Simulation summary

- detachment of the CCHCHCHCH ring from Ir(cyclo[CCHCHCHCH])(CO)<sub>2</sub>* on Ir(211), with the ring and Ir(CO)<sub>2</sub> both remaining adsorbed: harmonic transition-state theory on RPBE//rev-vdW-DF2 (remark: an adsorbate's ring lies on the surface, and has nearly left its metal; no saddle, and the path may rise further) log₁₀ of the forward rate constant k<sub>f</sub> (s⁻¹) at 200 °C 8.4, log₁₀ of the forward rate constant k<sub>f</sub> (s⁻¹) at 300 °C 9.1, log₁₀ of the forward rate constant k<sub>f</sub> (s⁻¹) at 400 °C 9.6
- the reaction Ru(chd)* → Ru* + chd* on Al/Ru-terminated RuAl(110), chd: 1,3-cyclohexadiene: harmonic transition-state theory on optB88-vdW//rev-vdW-DF2 (remark: the same calculation in rev-vdW-DF2 missed its lab check on barriers) log₁₀ of the forward rate constant k<sub>f</sub> (s⁻¹) at 200 °C 3.2, log₁₀ of the forward rate constant k<sub>f</sub> (s⁻¹) at 300 °C 4.7, log₁₀ of the forward rate constant k<sub>f</sub> (s⁻¹) at 400 °C 5.8, log10 k<sub>b</sub> (s⁻¹ per site, unit coverages) at 300 °C 7.8
- reaction Ru(acac)2(CO)2* → Ru(acac)2(CO)* + CO* on Ru(10-15) precovered with 5.9 NH per nm², 1.69 nm² cell, acac: acetylacetonate: harmonic transition-state theory on optB88-vdW//rev-vdW-DF2 (remark: the same calculation in rev-vdW-DF2 missed its lab check on clean surfaces' barriers; the layer rearranges into a higher form than its reference, and a lower one may exist; the search may have missed a lower arrangement of the layer; the barrier may be far too high, as the top wasn't joined to the reactant; no saddle, as the path falls straight to the products; may be too fast, as any rise to the separated fragments isn't counted) log₁₀ of the forward rate constant k<sub>f</sub> (s⁻¹) at 200 °C 8.1, log₁₀ of the forward rate constant k<sub>f</sub> (s⁻¹) at 300 °C 8.7, log₁₀ of the forward rate constant k<sub>f</sub> (s⁻¹) at 400 °C 9.1, log10 of the probability of reaction per impinging gas molecule at 300 °C, provided the layer does not block it 0.0
- the reaction CO2* → CO* + O* on Rh(100): harmonic transition-state theory on rev-vdW-DF2 (remark: this method missed its lab check on barriers) log₁₀ of the forward rate constant k<sub>f</sub> (s⁻¹) at 200 °C 10.8, log₁₀ of the forward rate constant k<sub>f</sub> (s⁻¹) at 300 °C 11.3, log₁₀ of the forward rate constant k<sub>f</sub> (s⁻¹) at 400 °C 11.6, log10 k<sub>b</sub> (s⁻¹ per site, unit coverages) at 300 °C 3.9, log₁₀ of the surface reaction probability per collision from the gas phase at 300 °C -1.4
- reaction MoO(acac)2* → MoO(acac)* + acac* on Mo(111), acac: acetylacetonate: harmonic transition-state theory on rev-vdW-DF2 (remark: this method missed its lab check on barriers; the saddle has no imaginary mode on a rigid slab; the barrier may be far too high, as the path may not begin at the reactant's lowest pose; DFT didn't follow the whole path) log₁₀ of the forward rate constant k<sub>f</sub> (s⁻¹) at 200 °C 10.0, log₁₀ of the forward rate constant k<sub>f</sub> (s⁻¹) at 300 °C 10.4, log₁₀ of the forward rate constant k<sub>f</sub> (s⁻¹) at 400 °C 10.7, log10 k<sub>b</sub> (s⁻¹ per site, unit coverages) at 300 °C 6.2
- reaction Al(N(CH3)2)2* + ZrCpCl3* → Al(N(CH3)2)2Cl* + ZrCpCl2* on Al-terminated D023-ZrAl3(110): harmonic transition-state theory on RPBE//rev-vdW-DF2 log10 of the forward rate constant in s⁻¹ at 200 °C, per site at unit coverages 6.4, log10 of the forward rate constant in s⁻¹ at 300 °C, per site at unit coverages 7.4, log10 of the forward rate constant in s⁻¹ at 400 °C, per site at unit coverages 8.1, log10 k<sub>b</sub> (s⁻¹ per site, unit coverages) at 300 °C 3.2